Q: What does SCAN+rVV10 give for AlPbP [P3m1, #156]?
A: The E_f is -0.3 eV atom⁻¹.

Task: estimate the PBEsol result for BaGa2B2O7 [R32, #155].
Answer: E_f -2.4 eV atom⁻¹

Task: estimate the r2SCAN+SOC result for ScLa [P-3m1].
Answer: E_f 0.1 eV atom⁻¹

Task: estimate the rev-vdW-DF2 result for Ti3TaGe2 [P-3m1] (remark: doubtful: it includes the strain energy of another functional's geometry).
Answer: E_f -0.5 eV atom⁻¹

As measured, LaSi (Pnma) has a formation enthalpy of -130 kJ/mol, or -0.65 eV/atom (298 K).
Task: estimate the PET-OMat-S (machine-learned potential) result for FeB-type lanthanum monosilicide.
Answer: E_f -0.7 eV atom⁻¹

Q: What does vdW-DF2 give for BiSbTe3 [C2/m, #12]?
A: The E_f is -0.2 eV atom⁻¹.

Experiment gives Ag3AsO4 (P-43n) a formation enthalpy of -634.29 kJ/mol, or -0.82175 eV/atom (298.15 K).
Task: estimate the PBEsol result for Ag3AsO4 [R3c].
Answer: E_f -0.6 eV atom⁻¹

Task: estimate the LDA result for Hg3GeO4 [P1, #1] (remark: doubtful: it includes the strain energy of another functional's geometry).
Answer: E_f -0.9 eV atom⁻¹

Task: estimate the r2SCAN result for Heusler InLaAg2.
Answer: E_f -0.4 eV atom⁻¹

Task: estimate the PET-OMat-S (machine-learned potential) result for CaLa2CuAl3Ge2 [Amm2].
Answer: E_f -0.6 eV atom⁻¹

Q: What does HSE06 give for Nb4Au [C2/m, #12]?
A: The E_f is 0.0 eV atom⁻¹.

Q: What does r2SCAN give for Rb2MgCl4 [I4/mmm, #139]?
A: The E_f is -2.2 eV atom⁻¹.

Task: estimate the LDA result for CaMgSe2 [R3m, #160].
Answer: E_f -1.7 eV atom⁻¹

Q: What does LDA give for KCaBiI6 [P312, #149]?
A: The E_f is -1.4 eV atom⁻¹.

Task: estimate the HSE06+D3(BJ) result for RbTaOI3Br [P1].
Answer: E_f -1.6 eV atom⁻¹

Q: What does HSE06 give for NbMoSi [Ima2] (remark: doubtful: it includes the strain energy of another functional's geometry)?
A: The E_f is -0.5 eV atom⁻¹.